First-principles data

Crystal  Symmetry  System  Functional  Remark  Result
cubic Cs2KYBr6  Fm-3m  +2.4% biaxial strain parallel to (001)  PBEsol  -  energy difference ΔE with respect to the unstrained lattice 4.647 meV per atom; half-trace of the in-plane stress tensor (compression negative) 0.807 GPa
hexagonal TiPdGe  P-62m  under uniaxial strain of +2% in the [1-100] direction  PET-OMat-S (machine-learned potential)  -  energy difference ΔE with respect to the unstrained lattice 2.404 meV per atom; tension-positive uniaxial stress 2.393 GPa
V2MoO8  Cmm2  +0.75% uniaxial strain along [100]  PET-MAD-S 1.6 (machine-learned potential)  -  energy difference ΔE with respect to the unstrained lattice 0.413 meV per atom; tension-positive uniaxial stress 1.341 GPa
rhombohedral In3Al2P2Sb3  R3m  under uniaxial strain of +2.4% in the [1-100] direction  PBEsol  -  energy difference ΔE with respect to the unstrained lattice 3.269 meV per atom; tension-positive uniaxial stress 1.655 GPa
zircon-type ScPO4  I4_1/amd  under uniaxial strain of +0.8% in the [100] direction  MACE-MPA-0 (machine-learned potential)  -  energy difference ΔE with respect to the unstrained lattice 0.404 meV per atom; tension-positive uniaxial stress 1.458 GPa
orthorhombic Ta3WAl12  Immm  +1% biaxial strain parallel to (001)  SevenNet-l3i5 (machine-learned potential)  -  energy difference ΔE with respect to the unstrained lattice 2.131 meV per atom; half-trace of the in-plane stress tensor (compression negative) 2.126 GPa
Pt2SnGeSe2  P21  -1.5% biaxial strain in the (001) plane  MACE-MPA-0 (machine-learned potential)  -  energy difference ΔE with respect to the unstrained lattice 5.882 meV per atom; half-trace of the in-plane stress tensor (compression negative) -3.209 GPa
hexagonal Mn3Sn  P6_3/mmc  +3.6% shear, axes [0001] and [1-100]  r2SCAN  doubtful  energy difference ΔE with respect to the unstrained lattice 4.048 meV per atom; shearing stress 2.161 GPa
tetragonal ordered Cd0.8Zn0.2S  I-4m2  -1.6% biaxial strain parallel to (001)  PET-MAD-S 1.6 (machine-learned potential)  -  energy difference ΔE with respect to the unstrained lattice 2.106 meV per atom; half-trace of the in-plane stress tensor (compression negative) -0.887 GPa
Pb4CdTe5  I4/mmm  +2% biaxial strain in the (001) plane  PBEsol  -  energy difference ΔE with respect to the unstrained lattice 8.866 meV per atom; half-trace of the in-plane stress tensor (compression negative) 2.120 GPa
hexagonal Li3Sb  P6_3/mmc  +3.6% biaxial strain parallel to (0001)  LDA  -  energy difference ΔE with respect to the unstrained lattice 13.75 meV per atom; half-trace of the in-plane stress tensor (compression negative) 3.079 GPa
tetragonal NaLaTi2O6  P4/mmm  -2% biaxial strain parallel to (100)  PBEsol  -  energy difference ΔE with respect to the unstrained lattice 12.88 meV per atom; half-trace of the in-plane stress tensor (compression negative) -8.981 GPa